According to rigid-ion Morse (force field), CaZn₇O₈ (P3m1, No. 156) (+0.75% biaxial strain parallel to (101̄0)) has a strain energy per atom of 0.504 meV per atom and a mean biaxial stress (tension positive) of 0.875 GPa. At the WC level, common salt (+0.8% biaxial strain parallel to (110)) shows a strain energy per atom of 0.242 meV per atom and a mean biaxial stress (tension positive) of 0.384 GPa. At the CHGNet 0.3.0 (machine-learned potential) level, FeCo₂Sb (I4/mmm, No. 139) ((001)-plane biaxial strain: -1.5%, cell clamped out of plane) shows a strain energy per atom of 3.848 meV per atom and a mean biaxial stress (tension positive) of -3.123 GPa. According to r2SCAN, NaAuBaTeSe (P2, No. 3) (-2.4% uniaxial deformation along [010]) has a strain energy per atom of 1.248 meV per atom and a stress along the uniaxial loading direction (positive for tension) of -0.501 GPa.